First-principles data

- Ba3TaTi2O9 (P-3m1): HSE06 hybrid DFT average volume per atom 13.0 Å^3/atom
- TaPO5 (P4/nmm), neutral P vacancy, 28-atom cell: DD-RSH-CAM (remark: doubtful) calculated widest gap in the density of states around E<sub>F</sub> 2.462 eV
- hafnium zirconium iridium antimonide Hf<sub>3</sub>ZrIr<sub>4</sub>Sb<sub>4</sub> (P-42m): PET-OMat-S (machine-learned potential) C<sub>44</sub> 61.31 GPa, ω<sub>max</sub>(Γ) of the simulation cell 228.0 1/cm, mixing energy relative to HfIrSb and ZrIrSb in the P-42m structure 10.24 meV atom⁻¹, Poisson's ratio from the Hill-averaged bulk and shear moduli 0.316, polycrystalline longitudinal sound velocity 4.337 km/s, speed of sound (shear waves, polycrystal) 2.250 km/s
- La<sub>2</sub>OS<sub>2</sub>, (010)-oriented film, thickness: approx. 8 Å, indexing: ordered cell, substitution: Se for outermost S: r2SCAN meta-GGA ionization energy 4.86 eV
- zirconium tin selenide Zr<sub>2</sub>Sn<sub>3</sub>Se<sub>10</sub> (C2/m), isolated sheet, 2 layers thick: DFT-LDA ionization energy 5.96 eV
- PdAu<sub>3</sub>In<sub>2</sub> intermetallic (C2/m): rev-vdW-DF2 DOS within ~0.4 eV of E<sub>F</sub> 0.320 states/eV per atom
- iridium molybdenum oxide IrMoO<sub>5</sub> (Amm2), Ir-site Ta (TaIr), substitution level 1/4: r2SCAN meta-GGA (remark: doubtful: the cell isn't fully relaxed) DOS within ~0.4 eV of E<sub>F</sub> 0.324 states/eV per atom
- nickel boride Ni<sub>5</sub>B<sub>3</sub> (Fmmm), Ni-site Au (AuNi) (4-fold site), substitution level 1/20: r2SCAN meta-GGA substitutional energy 2.96 eV